Simulation summary

B3LYP-D4/C-PCM with 12 explicit outer waters gives [WO2(C4H3O6)(OH)(H2O)]²⁻ in aqueous solution (octahedral, singlet, ligand bound by 1 alcohol O and 1 carboxyl O, protonated at alcohol O; ligand, in any protonation state: L-tartrate) a mean bond length from W to the ligand's alcohol O of 1.973 Å, an average distance from tungsten to the coordinated carboxyl oxygen of 2.191 angstrom, a mean bond length ⟨W–O_oxo⟩ of 1.748 angstrom, an average tungsten–hydroxide bond distance of 1.940 angstrom, an average W–O distance to the coordinated water molecules of 2.324 angstrom and a number of hydrogen bonds accepted from the solute by outer-shell water molecules of 1.
r²SCAN gives interstitial O in beta-Si3N4 [P63/m] (net spin 1 μB at charge +1 and 0 μB at charge 0, in a metastable form at charge 0) (remark: such values missed their lab check) a ħΩ (charge +1, +1/0 configuration coordinate) of 58 meV, an E_rel (q = 0, from the q = +1 geometry) of 0.94 eV, a Huang–Rhys S of the final charge state 0 after a vertical transition at the geometry of charge state +1 of 13, a ħΩ (charge 0, +1/0 configuration coordinate) of 66 meV and a luminescence band width at 0 K for capture of an electron by the defect with charge +1 of 0.67 eV.
r2SCAN+rVV10 gives co-substituted antipolar Pbca-ZrO2 with Ga at a cation fraction of 3.12% and F at an anion fraction of 1.56% (fully relaxed, single Zr31GaO63F SQS) (remark: not checked against measurements) an energy referenced to the polar Pca21 structure of -8.1 meV per formula unit.
r²SCAN predicts that an O atom (bonded to 2 In and 1 Ga; 2.58 Å from the defect) at an O vacancy holding one H (charge -1; as H on metal; the missing O was bonded to 1 In and 2 Ga; nearest metals Ga at 1.8 Å, Ga at 2.0 Å, Ga at 2.8 Å, In at 3.0 Å and Zn at 3.3 Å) in amorphous oxide with a metal composition of In:Ga:Zn = 1:3:2 (remark: such values missed their lab check; a learned potential made the glass; metals trap two of the electrons, and in HSE06 such forms are almost never as stable as charge +1; includes a lasting rearrangement of the glass) has a ¹⁷O quadrupolar coupling constant C_Q of 5.94 MHz and an asymmetry parameter η of the electric field gradient tensor of 0.38.
optB88-vdW//rev-vdW-DF2 predicts that the reaction of SiH4* with Cl* to form SiH3* and HCl* on Si-terminated C49-TiSi2(021) (cell with a < c < b) (remark: not checked against measurements) has a Δ_rE for separately adsorbed species of 0.55 eV.
LDA predicts that wurtzite Al0.75Sc0.25N with O on 6.25% of the anion sites and compensating vacancies on 2.08% of the cation sites ((0001) film at +3% biaxial strain, one quasi-random Al35Sc12N45O3 cell) (remark: not checked against measurements) has a static dielectric tensor component ε_11 = ε_22 at constant strain (3 ∥ c) of 9.67 and an ε_33^S (static) of 14.18.
r2SCAN+rVV10//rev-vdW-DF2 predicts that the CCCHCH(O)O* fragmentation step giving CHCC* + HCOO* on an W(110) slab (remark: the same calculation in rev-vdW-DF2 missed its lab check) has an activation barrier relative to the adsorbed reactant of 1.44 eV.
rev-vdW-DF2 gives a single ZrSe2 sheet on a polar monolayer Ga2Se3 substrate of the α-In2Se3 structure type ((1×1)/(1×1) cell, lattice mismatch taken up by the polar layer, its dipole and fourfold-coordinated side facing ZrSe2) (remark: not checked against measurements; rough, as the gap is nearly or fully closed) a valence band maximum of ZrSe2 relative to that of the polar layer of -0.403 eV, an E_V − E_vac for ZrSe2 (E_vac taken beneath the polar layer) of -6.500 eV and a conduction band minimum of ZrSe2 relative to the vacuum level below the polar layer of -6.098 eV.
HSE06 ΔSCF on r2SCAN+rVV10 geometries gives an S atom (in CH3O3S; bonded to 3 O and C) of reacted MeSO3H (split into CH3O3S (on Al) and H (on O)) on amorphous Al2O3 with 7.2 OH per nm² (coverage 0.90 per nm²) (remark: not checked against measurements; one small patch, and a learned potential made the glass; the surface is metastable, as it has a lower form; other products may be lower) a S 2p3/2 core-level shift relative to S bonded to 3 O and C in gas-phase MeSO3H of -0.90 eV.
HSE06-D3(BJ)//r2SCAN+rVV10 gives the etch step CHF3(g) → CHF2 (on 1 Hf and 1 O) + F (on 2 Hf) (CHF3 breaking its C-F bond) on clean (001)-oriented slab of monoclinic HfO2 (1.06 nm² slab cell) (remark: not checked against measurements; the surface is metastable, as it has a lower form) an E(TS) − E(adsorbed state) of 0.81 eV, a relative energy of the transition state, with the separated reactants as zero of 0.30 eV, a reverse reaction barrier of 3.36 eV and a max_(i<j) (E_j − E_i) along the reaction path of 0.81 eV.
r2SCAN-D4//ωB97X-D3(BJ) gives the gas-phase dissociative ionization e⁻ + SnMeCl2 → SnCl2⁺ + CH3 + 2 e⁻ (remark: not checked against measurements) a 0 K thermochemical limit for the reaction of 10.73 eV.
HSE06-D3(BJ)//r2SCAN+rVV10 gives the reaction OH* + CF3COOH → O2CCF3* + H2O (surface group's replacement) on hydroxylated bixbyite In2O3(111) with 3.4 bridging OH/nm² (in-plane supercell area 1.78 nm²) (remark: not checked against measurements) an energy of reaction from isolated reactants to isolated products, at the best site identified of -1.21 eV.
collision theory for hard spheres 5 Å across gives the gas-phase reaction Rh(Me-amd)(CO) + HCl → RhH(Me-amd)Cl(CO) (Me-amd: N,N'-dimethylacetamidinate) (remark: not checked against measurements; no saddle was found, and the real rate may be far lower; may be far slower at low pressure) a log10 of an upper bound on the high-pressure-limit rate coefficient in cm³ molecule⁻¹ s⁻¹ at 100 °C of -9.4, a log10 of an upper bound on the high-pressure-limit rate coefficient in cm³ molecule⁻¹ s⁻¹ at 200 °C of -9.4, a log10 of an upper bound on the high-pressure-limit rate coefficient in cm³ molecule⁻¹ s⁻¹ at 300 °C of -9.3 and a log10 of an upper bound on the high-pressure-limit rate coefficient in cm³ molecule⁻¹ s⁻¹ at 400 °C of -9.3.
r²SCAN gives an In atom (neighbours O at 2.07, 2.08, 2.14, 2.15 and 2.17 Å; nearest metal Zn at 2.94 Å; 4.42 Å from the defect) at an O vacancy (charge +1; the missing O was bonded to 1 In and 3 Zn; nearest metals Zn at 1.9 Å, Zn at 2.5 Å, In at 2.5 Å, Zn at 2.7 Å and Zn at 3.0 Å) in a-InZnO (In:Zn = 1:2) (remark: a learned potential made the glass; this form is never the stable one in HSE06) a spin-up minus spin-down s-electron count in the atomic PAW sphere of 0.000 electrons, a p component of the local spin magnetization in the PAW sphere of -0.001 electrons and a d-orbital spin population in the atom's PAW sphere of 0.001 electrons.
rev-vdW-DF2//r2SCAN+rVV10 gives the reaction Sn (second layer) + Si (top layer) → Sn (top layer) + Si (second layer) (direct exchange between the top two layers; the two bonded atoms swap places directly, with no adatom or vacancy to help) on clean Si(001)-2×1, strained by −1.5% in its plane (2.29 nm² cell) (remark: not checked against measurements; a bare dimer is flat rather than buckled in some state) an energy change of the reaction of -0.47 eV and a ΔE_r (product at best site found) of -0.81 eV.
PBEsol (partly with r2SCAN force constants) + T-matrix and Boltzmann transport gives Re on Si's site in zinc-blende GeSi [F-43m] (ordered model, charge -1, no free-carrier scattering, 1e20 defects/cm³) (remark: the same calculation in r2SCAN missed its lab check on dopants that give free carriers; the real, disordered material conducts heat much less well) a mean phonon relaxation rate due to defect scattering at 0.5 THz of 0.076 ns⁻¹, a mean phonon relaxation rate due to defect scattering at 1 THz of 2.0 ns⁻¹, a mean phonon relaxation rate due to defect scattering at 1.5 THz of 44 ns⁻¹, a mean phonon relaxation rate due to defect scattering at 2 THz of 160 ns⁻¹, a mean phonon relaxation rate due to defect scattering at 3 THz of 77 ns⁻¹ and a mean phonon relaxation rate due to defect scattering at 4 THz of 68 ns⁻¹.